DFT results

Within HSE06 with spin–orbit coupling, holes in the valence band of PtS4Sn (space group C2/m) is found to have a Seebeck coefficient S at room temperature and doping concentration 1e+18 cm⁻³ of 524 μV K⁻¹, a Seebeck coefficient S at room temperature and doping concentration 1e+19 cm⁻³ of 327 μV K⁻¹, a Seebeck coefficient S at room temperature and doping concentration 1e+20 cm⁻³ of 148 μV K⁻¹ and a Seebeck coefficient S at room temperature and doping concentration 1e+21 cm⁻³ of 40 μV K⁻¹. Within HSE06 with spin–orbit coupling, holes in the valence band of fluorite cadmium difluoride is found to have a Seebeck coefficient S at room temperature and doping concentration 1e+18 cm⁻³ of 797 μV K⁻¹, a Seebeck coefficient S at room temperature and doping concentration 1e+19 cm⁻³ of 598 μV K⁻¹, a Seebeck coefficient S at room temperature and doping concentration 1e+20 cm⁻³ of 401 μV K⁻¹ and a Seebeck coefficient S at room temperature and doping concentration 1e+21 cm⁻³ of 210 μV K⁻¹. Within HSE06 with spin–orbit coupling, electrons in the conduction band of Lu3O7Ta (space group C222_1) is found to have a Seebeck coefficient S at room temperature and doping concentration 1e+18 cm⁻³ of -591 μV K⁻¹, a Seebeck coefficient S at room temperature and doping concentration 1e+19 cm⁻³ of -395 μV K⁻¹, a Seebeck coefficient S at room temperature and doping concentration 1e+20 cm⁻³ of -215 μV K⁻¹ and a Seebeck coefficient S at room temperature and doping concentration 1e+21 cm⁻³ of -96 μV K⁻¹. Electrons in the conduction band of chalcopyrite Sb2SiZn was studied in r²SCAN with spin–orbit coupling (remark: The undoped crystal's own electrons and holes change the coefficient by 10 μV/K or more up to 10¹⁹ per cm³ at 900 K, and the second set's often at heavier doping and lower temperature too. Those values hang on the gap, and on giving electrons and holes the same relaxation time. r2SCAN usually makes a gap too narrow. HSE06 gives these bands a gap of 1.02 eV), where its Seebeck coefficient S at room temperature and doping concentration 1e+18 cm⁻³ equals -478 μV K⁻¹, its Seebeck coefficient S at room temperature and doping concentration 1e+19 cm⁻³ equals -292 μV K⁻¹, its Seebeck coefficient S at room temperature and doping concentration 1e+20 cm⁻³ equals -145 μV K⁻¹ and its Seebeck coefficient S at room temperature and doping concentration 1e+21 cm⁻³ equals -48 μV K⁻¹.